KAuThTe3 (space group Cmcm) was studied in r2SCAN+rVV10, where its energy of formation equals -1.1 eV per atom.
Ti2NbGa4 (space group I4/mmm) was studied in r²SCAN, where its energy of formation equals -0.4 eV per atom.
Within r2SCAN+rVV10, Ba3BiI3 (space group Pm-3m) is found to have an energy of formation of -1.8 eV per atom.
Within r²SCAN, Mg2Zn5 (space group Ibam) is found to have an energy of formation of -0.1 eV per atom.
RbAu2P (space group Cmcm) was studied in r2SCAN+rVV10, where its energy of formation equals -0.4 eV per atom.
Within r²SCAN, ordered W0.75Mo0.25Fe2 (space group P3m1) is found to have an energy of formation of 0.1 eV per atom.
Within r²SCAN, MgPtGa3 (space group I4mm) is found to have an energy of formation of -0.4 eV per atom.
Within r2SCAN+rVV10, BaAgAuBi2 (space group P21/m) is found to have an energy of formation of -0.5 eV per atom.
Within r2SCAN+rVV10, C13H17NO3 (space group P-1) is found to have an energy of formation of -0.3 eV per atom.
Within r²SCAN, ordered PdSn0.25Si0.75 (space group Pm) is found to have an energy of formation of -0.5 eV per atom.
Within r2SCAN+rVV10, CsRbSiSeS2 (space group C2/m) is found to have an energy of formation of -1.3 eV per atom.
Within r²SCAN, Ca2Ir3Al9 (space group C2/c) is found to have an energy of formation of -0.8 eV per atom.
Within r2SCAN+rVV10, In2GaI5 (space group Cm) is found to have an energy of formation of -0.5 eV per atom.
Within r²SCAN, MnPt5Sb (space group P4/mmm) is found to have an energy of formation of -0.5 eV per atom.
YbPd2Si (space group Pnma) was studied in r²SCAN, where its energy of formation equals -0.9 eV per atom.
Within r²SCAN, NbV2Pd9 (space group P4/mmm) is found to have an energy of formation of -0.3 eV per atom.
PuBrF (space group P4/nmm) was studied in r2SCAN+U, where its energy of formation equals -2.8 eV per atom.
Nb3V4Fe2 (space group P-1) was studied in r²SCAN, where its energy of formation equals -0.1 eV per atom.
Within r2SCAN+U, K2MnCl4·2H2O (space group I-42m) is found to have an energy of formation of -1.6 eV per atom.
Y3Ir2Si2 (space group Cmcm) was studied in r²SCAN, where its energy of formation equals -1.1 eV per atom.
Mn3FeS6 (space group R-3) was studied in r²SCAN, where its energy of formation equals -0.8 eV per atom.
Cs2HgNpBr6 (space group Pmmn) was studied in r2SCAN+U, where its energy of formation equals -1.7 eV per atom.
Within r²SCAN, YRhIn4Ga (space group P4/mmm) is found to have an energy of formation of -0.5 eV per atom.
Within r²SCAN, Fe6ZnGe (space group P-6m2) is found to have an energy of formation of 0.0 eV per atom.
Within r2SCAN+U, RaMn2F6 (space group P-31m) is found to have an energy of formation of -3.3 eV per atom.
Within r²SCAN, RbSc2InS4 (space group P-6m2) is found to have an energy of formation of -1.7 eV per atom.
Within r²SCAN, Sc11Ge10 (space group I4/mmm) is found to have an energy of formation of -0.9 eV per atom.
C13H14FeO5 (space group P-1) was studied in r2SCAN+rVV10, where its energy of formation equals -0.3 eV per atom.
Within r2SCAN+U+rVV10, CsKCuCl4 (space group P21/m) is found to have an energy of formation of -1.6 eV per atom.
Within r2SCAN+U, Rb2AgCuF6 (space group Fm-3m) is found to have an energy of formation of -2.2 eV per atom.
Within r2SCAN+rVV10, UTe2Br2 (space group P-1) is found to have an energy of formation of -1.1 eV per atom.
Hf2CN (space group P4/mmm) was studied in r²SCAN, where its energy of formation equals -1.6 eV per atom.